First-principles data

At the rSCAN level, hexagonal Mo5Si3 shows a D(E) averaged from about 0.4 eV below to about 0.4 eV above E_F of 0.774 states/eV per atom. According to DFT-r2SCAN, Ni3CoSi8 (space group Pm-3m, cubic) (ε_biax = -0.5% in the (001) plane) (remark: doubtful) has a D(E) averaged from about 0.4 eV below to about 0.4 eV above E_F of 0.137 states/eV per atom. According to r2SCAN+rVV10, AlNb6SiC4 (space group P-6m2, hexagonal) has a D(E) averaged from about 0.4 eV below to about 0.4 eV above E_F of 0.352 states/eV per atom. According to optB86b-vdW, WGeSi2O8 (space group Pmmm, orthorhombic) has a D(E) averaged from about 0.4 eV below to about 0.4 eV above E_F of 0.222 states/eV per atom. At the DFT-PBE level, CsMo2N6 (space group Fd-3m) (at 7.5 GPa) shows a D(E) averaged from about 0.4 eV below to about 0.4 eV above E_F of 0.941 states/eV per atom. According to DFT-PBE, WO2 (space group P2_1/c, monoclinic) has a D(E) averaged from about 0.4 eV below to about 0.4 eV above E_F of 0.207 states/eV per atom. At the DFT (LDA) level, ordered Hf0.125Ti0.875N (space group P2/m, monoclinic) (ε_biax = -1.5% in the (100) plane) shows a D(E) averaged from about 0.4 eV below to about 0.4 eV above E_F of 0.370 states/eV per atom, a strain-induced change in total energy of 8.915 meV per atom and an avg. in-plane stress (+ = tension) of -10.34 GPa. According to LAK, Ni5Cu3In4 (space group P3m1) has a D(E) averaged from about 0.4 eV below to about 0.4 eV above E_F of 0.514 states/eV per atom. At the DFT (LDA) level, FeCl2 (space group C2/m) (remark: not the ground state; doubtful) shows a D(E) averaged from about 0.4 eV below to about 0.4 eV above E_F of 1.120 states/eV per atom. At the DFT-PBEsol level, MoHfCN (space group Pm, monoclinic) (ε_biax = +1.5% in the (001) plane) shows a D(E) averaged from about 0.4 eV below to about 0.4 eV above E_F of 0.352 states/eV per atom, a strain-induced change in total energy of 7.804 meV per atom and an avg. in-plane stress (+ = tension) of 7.104 GPa. At the DFT-PBEsol level, PdSe2 (space group Pa-3, cubic) (ε_biax = -1% in the (111) plane) shows a D(E) averaged from about 0.4 eV below to about 0.4 eV above E_F of 0.559 states/eV per atom. At the DFT-r2SCAN level, Al2In4As3Sb3 (space group Amm2, orthorhombic) (external pressure of 3 GPa) shows a D(E) averaged from about 0.4 eV below to about 0.4 eV above E_F of 0.285 states/eV per atom. According to DFT-PBE, NbNi3Li2O8 (space group P6_3mc, hexagonal) (ε_biax = -3% in the (0001) plane) (remark: doubtful: the average over energy may be far from the value at the Fermi level itself, and can even change the other way) has a D(E) averaged from about 0.4 eV below to about 0.4 eV above E_F of 0.366 states/eV per atom and a spin polarization P close to the Fermi level of 84.12 %. At the DFT-PBE level, Bi-IV (space group Cmce, orthorhombic) shows a D(E) averaged from about 0.4 eV below to about 0.4 eV above E_F of 0.566 states/eV per atom and a relative energy vs. the C2/m polymorph of 28.76 meV per atom. At the PBE+rVV10L level, V2LiO4 (space group P2_1/m, monoclinic) (uniaxially strained by -3% along [001]) shows a D(E) averaged from about 0.4 eV below to about 0.4 eV above E_F of 0.514 states/eV per atom, a spin polarization P close to the Fermi level of 91.78 % and a highest spin moment of any atom of 1.383 μB. At the PBE+D3 level, InAu (space group P3m1, trigonal) (ε_biax = -1% in the (0001) plane) shows a D(E) averaged from about 0.4 eV below to about 0.4 eV above E_F of 0.339 states/eV per atom. According to DFT (LDA), Zr2Si6C5Ge3 (space group P3m1, trigonal) has a D(E) averaged from about 0.4 eV below to about 0.4 eV above E_F of 0.247 states/eV per atom. According to DFT (LDA), Zn2VSc (space group P4/mmm, tetragonal) (ferromagnetic order) (remark: doubtful: it relaxed to a cell whose proportions differ from the given one's by over 8%) has a D(E) averaged from about 0.4 eV below to about 0.4 eV above E_F of 0.925 states/eV per atom and a highest spin moment of any atom of 0.000 μB. According to LDA+SOC, Re3MoS4Te4 (space group R3m, rhombohedral) (ε_biax = +3% in the (0001) plane) has a D(E) averaged from about 0.4 eV below to about 0.4 eV above E_F of 0.268 states/eV per atom. According to vdW-DF-C09, PdS2 (space group Pbca, orthorhombic) (remark: doubtful: it relaxed to a cell whose proportions differ from the given one's by over 8%) has a D(E) averaged from about 0.4 eV below to about 0.4 eV above E_F of 0.343 states/eV per atom. According to DFT-r2SCAN, Au3Ag2Cu7 (space group P-4m2) (remark: doubtful) has a D(E) averaged from about 0.4 eV below to about 0.4 eV above E_F of 0.230 states/eV per atom. At the PW91 level, Zr2TaCo2Si3 (space group Cmc21) (-0.8% biaxial strain in the (001) plane) shows a D(E) averaged from about 0.4 eV below to about 0.4 eV above E_F of 0.646 states/eV per atom. According to DFT-PBE, W3NbS4Se4 (space group Pm, monoclinic) (uniaxially strained by -0.75% along [010]) has a D(E) averaged from about 0.4 eV below to about 0.4 eV above E_F of 0.245 states/eV per atom. According to DFT-PBEsol, Ni13Y3B2 (space group P6/mmm, hexagonal) (external pressure of 1.5 GPa) has a D(E) averaged from about 0.4 eV below to about 0.4 eV above E_F of 0.768 states/eV per atom, a spin polarization P close to the Fermi level of -11.06 % and a highest spin moment of any atom of 0.187 μB. At the DFT-PBE level, Sn2CuPd (space group P3m1, trigonal) (at the lattice parameters of AuCuSn2) shows a D(E) averaged from about 0.4 eV below to about 0.4 eV above E_F of 0.464 states/eV per atom. According to DFT-PBE, HfZr2NbO8 (space group Pmm2) (remark: doubtful) has a D(E) averaged from about 0.4 eV below to about 0.4 eV above E_F of 0.256 states/eV per atom. At the DFT (LDA) level, In3Al3N5P (space group P3m1) (+0.8% biaxial strain in the (0001) plane) shows a D(E) averaged from about 0.4 eV below to about 0.4 eV above E_F of 0.105 states/eV per atom. At the PBE+D3(BJ) level, SnVTe4 (space group P3m1, trigonal) (ferromagnetic order) shows a D(E) averaged from about 0.4 eV below to about 0.4 eV above E_F of 0.753 states/eV per atom, a spin polarization P close to the Fermi level of 45.60 % and a highest spin moment of any atom of 1.612 μB. According to DFT (LDA), Zr3O (space group R32, rhombohedral) (-3% [11-20] uniaxial strain, lateral dimensions fixed) has a D(E) averaged from about 0.4 eV below to about 0.4 eV above E_F of 0.630 states/eV per atom, a strain-induced change in total energy of 11.58 meV per atom and a uniaxial tensile stress (negative in compression) of -7.246 GPa. At the DFT-PBE level, Co4NiSi10 (space group C2/m) (-3.6% uniaxial strain along [010]) shows a D(E) averaged from about 0.4 eV below to about 0.4 eV above E_F of 0.288 states/eV per atom, a strain-induced change in total energy of 9.594 meV per atom and a uniaxial tensile stress (negative in compression) of -6.143 GPa. According to DFT-r2SCAN, MoNbSSe3 (space group P3m1, trigonal) has a D(E) averaged from about 0.4 eV below to about 0.4 eV above E_F of 0.396 states/eV per atom. According to vdW-DF-cx, ZnCa2Ge (space group Fmmm, orthorhombic) has a D(E) averaged from about 0.4 eV below to about 0.4 eV above E_F of 0.446 states/eV per atom.